bare β-Mo2N(001), MoO2Cl2 adsorbed, 1.44 nm² cell by transition-state theory on rev-vdW-DF2//r²SCAN+rVV10 (remark: not checked against measurements; its electronic state is in doubt; r2SCAN+rVV10's magnetism here may be an artefact; the slab has a lower form) => Arrhenius parameter E_a of molecular desorption at 250 °C 5.05 eV, log10[k_des,mol (s⁻¹)] at 150 °C -40.8, log10[k_des,mol (s⁻¹)] at 250 °C -29.3, log10[k_des,mol (s⁻¹)] at 350 °C -21.5, log10[k_des,mol (s⁻¹)] at 450 °C -15.9
amorphous MoO3 with 4.1 OH per nm² (a model of molybdenum's native oxide), reaction C4H12NSi* + H2O → C4H13NOSi + H* at a full inhibitor layer of bis(dimethylamino)dimethylsilane (bound by SiMe2(NMe2)2 + H* → SiC4H12N* + C2H7N; 2.0 per nm²), 1.46 nm² cell by HSE06-D3(BJ)//r²SCAN+rVV10 (remark: r2SCAN+rVV10 missed its lab check on layers' densities and losses; one patch of a glass that a learned potential made) => E(separated products) − E(separated reactants) 1.03 eV
Si(100)-(2×1) surface with one OH and one H per dimer and all OH groups aligned on one side of the row, reaction Si-H* + Hf(NEtMe)4 → Si-Hf(NEtMe)3* + HNEtMe (Hf(NEtMe)4 = tetrakis(ethylmethylamido)hafnium), cell footprint 1.18 nm², gas pressure set to 10 Pa by transition-state theory on optB88-vdW//r²SCAN+rVV10 (remark: r2SCAN+rVV10 missed its lab check on sticking probabilities; crowded by its periodic images; with estimated vibrations) => log10 of the forward rate constant from the adsorbed state (s⁻¹) at 250 °C 2.9
amorphous HfO2 with 6.7 OH per 100 Å² of surface, reaction O-H* + ZnEt2 → O-ZnEt* + C2H6 (ZnEt2 = diethylzinc) at a full inhibitor layer of butanethiol (bound by BuSH + OH* → C4H9S* + H2O; 3.3 per nm²), cell footprint 1.19 nm², gas pressure set to 10 Pa by transition-state theory on HSE06-D3(BJ)//r²SCAN+rVV10 (remark: not checked against measurements; one patch of a glass that a learned potential made; with estimated vibrations) => log10 of the site-normalized net reaction rate in s⁻¹ at 150 °C, with competing channels neglected 1.8, log10 of the site-normalized net reaction rate in s⁻¹ at 250 °C, with competing channels neglected 1.2, log10 of the site-normalized net reaction rate in s⁻¹ at 350 °C, with competing channels neglected 0.8
bare (100) face of TiN, reaction [C5H7O2]* + Mo(C6H6)2 → [C5H7O2]Mo(C6H6)* + C6H6 at a full inhibitor layer of acetylacetone (enol) (bound by Hacac → C5H7O2* + ½ H2; 3.4 per nm²), less one molecule per cell,, cell footprint 1.78 nm², gas pressure set to 10 Pa by transition-state theory on rev-vdW-DF2//r²SCAN+rVV10 (remark: not checked against measurements; a structure isn't fully relaxed; its electronic state is in doubt; the top may be a constrained point on the way into the layer; with estimated vibrations) => log10 of the site-normalized net reaction rate in s⁻¹ at 150 °C, with competing channels neglected -11.4, log10 of the site-normalized net reaction rate in s⁻¹ at 250 °C, with competing channels neglected -9.2, log10 of the site-normalized net reaction rate in s⁻¹ at 350 °C, with competing channels neglected -7.6
amorphous SiO2 with 4.1 OH per 100 Å² of surface, reaction [C4H12NSi]* + RuCpEt(CO)2 → [C4H12NSi]Ru(C5H5)Et(CO)* + CO (RuCpEt(CO)2 = dicarbonyl(cyclopentadienyl)(ethyl)ruthenium) at a full inhibitor layer of bis(dimethylamino)dimethylsilane (bound by SiMe2(NMe2)2 + H* → SiC4H12N* + C2H7N; 2.1 per nm²), cell footprint 1.45 nm², gas pressure set to 10 Pa by transition-state theory on rev-vdW-DF2//r²SCAN+rVV10 (remark: not checked against measurements; from a constrained structure, not a true saddle; one patch of a glass that a learned potential made; the slab has a lower form; with estimated vibrations) => log10 of the site-normalized net reaction rate in s⁻¹ at 150 °C, with competing channels neglected -23.3, log10 of the site-normalized net reaction rate in s⁻¹ at 250 °C, with competing channels neglected -19.1, log10 of the site-normalized net reaction rate in s⁻¹ at 350 °C, with competing channels neglected -16.2
Ge(100) (2×1) reconstructed surface with every dimer atom capped by one H, tricarbonyl(trimethylenemethane)ruthenium adsorbed, 1.28 nm² surface unit cell by optB88-vdW//r²SCAN+rVV10 (remark: not checked against measurements) => molecular E_ads, negative for exothermic adsorption -0.52 eV
rutile SnO2(110) bearing 4.7 on-top (terminal) OH and 4.7 bridging OH per square nanometre, reaction Ru(tmm)(CO)3 → Ru(tmm)(CO)2* + CO (Ru(tmm)(CO)3 = tricarbonyl(trimethylenemethane)ruthenium) at a full inhibitor layer of (dimethylamino)trimethylsilane (bound by SiMe3(NMe2) + H* → SiC3H9* + C2H7N; 2.3 per nm²), less one molecule per cell,, 1.29 nm² surface unit cell by rev-vdW-DF2//r²SCAN+rVV10 (remark: not checked against measurements; sensitive to the slab's thickness) => energy of the adsorbed products relative to the separated reactants 0.93 eV, E(separated products) − E(separated reactants) 1.02 eV